Simulation summary

## L12-ordered Fe3Pt
PBEsol+DMFT results
max. long-lived d moment (PM state): 2.273 Bohr magnetons
max. instantaneous d moment: 2.644 Bohr magnetons

## orthorhombic HfRuNiZn (Pmmm)
PBEsol+DMFT results
max. long-lived d moment (PM state): 0.000 Bohr magnetons
max. instantaneous d moment: 1.404 Bohr magnetons
mass enhancement m*/m: 1.090

## orthorhombic Ti3NbN4 (Pmm2)
PBEsol+DMFT results
max. long-lived d moment (PM state): 0.241 Bohr magnetons
max. instantaneous d moment: 1.575 Bohr magnetons
mass enhancement m*/m: 1.248

## monoclinic Co2Fe3 (C2/m), under biaxial strain of -2.4% in the (001) plane
PBEsol+DMFT results
max. long-lived d moment (PM state): 2.038 Bohr magnetons
max. instantaneous d moment: 2.479 Bohr magnetons

## orthorhombic BaSrRh2Co2As4 (C222)
PBEsol+DMFT results
max. long-lived d moment (PM state): 0.348 Bohr magnetons
max. instantaneous d moment: 1.470 Bohr magnetons
mass enhancement m*/m: 1.326

## MnNi5 (P4/mmm)
PBEsol+DMFT results
remark: not the ground state
max. long-lived d moment (PM state): 3.283 Bohr magnetons
max. instantaneous d moment: 3.501 Bohr magnetons

## hexagonal CaRu3B2 (P6/mmm)
PBEsol+DMFT results
max. long-lived d moment (PM state): 0.248 Bohr magnetons
max. instantaneous d moment: 1.502 Bohr magnetons
mass enhancement m*/m: 1.331

## orthorhombic Ta3MoCo2 (Fmm2)
PBEsol+DMFT results
max. long-lived d moment (PM state): 0.135 Bohr magnetons
max. instantaneous d moment: 1.780 Bohr magnetons

## tetragonal Mn3Co4Si (I4/mmm)
PBEsol+DMFT results
max. long-lived d moment (PM state): 3.346 Bohr magnetons
max. instantaneous d moment: 3.548 Bohr magnetons

## trigonal V6N (P-31m)
PBEsol+DMFT results
max. long-lived d moment (PM state): 0.298 Bohr magnetons
max. instantaneous d moment: 1.913 Bohr magnetons
mass enhancement m*/m: 1.386

## Mn2CoAl (P4mm)
PBEsol+DMFT results
max. long-lived d moment (PM state): 3.395 Bohr magnetons
max. instantaneous d moment: 3.591 Bohr magnetons

## trigonal ZrCo2P2 (P-3m1), uniaxial [11-20] strain of +1%
PBEsol+DMFT results
max. long-lived d moment (PM state): 0.137 Bohr magnetons
max. instantaneous d moment: 1.385 Bohr magnetons
mass enhancement m*/m: 1.235

## MgHfNi2 (Cmmm)
PBEsol+DMFT results
max. long-lived d moment (PM state): 0.069 Bohr magnetons
max. instantaneous d moment: 0.986 Bohr magnetons
mass enhancement m*/m: 1.190

## MgRh2PtB (P4/mmm)
PBEsol+DMFT results
max. long-lived d moment (PM state): 0.133 Bohr magnetons
max. instantaneous d moment: 1.170 Bohr magnetons
mass enhancement m*/m: 1.185

## monoclinic Ti2TaAl3 (P2/m)
PBEsol+DMFT results
max. long-lived d moment (PM state): 0.215 Bohr magnetons
max. instantaneous d moment: 1.639 Bohr magnetons
mass enhancement m*/m: 1.185

## monoclinic CsVS2 (C2/c), uniaxial [010] strain of -2%
PBEsol+DMFT results
max. long-lived d moment (PM state): 0.778 Bohr magnetons
max. instantaneous d moment: 1.845 Bohr magnetons
mass enhancement m*/m: 1.994